Calculated properties

r2SCAN+rVV10//rev-vdW-DF2 gives CH2CCH2 adsorbed on Ir(111) already carrying 6.2 CH3C adsorbates per square nanometre (surface cell area 1.61 nm²) (remark: the same calculation in rev-vdW-DF2 missed its lab check on clean surfaces) an adsorption energy (negative if bound) of -2.13 eV.